Computed values

[PBEsol ΔSCF on r2SCAN+rVV10 geometries] clean (110) surface of tungsten, C atom (bonded to 2 H and 2 C, and to W of the surface) of intact adsorbed butanal, surface coverage 0.88 nm⁻² (remark: its lab check passed, but had no case like this): C 1s BE (vs. EF, one-point calibration to experiment) = 285.18 eV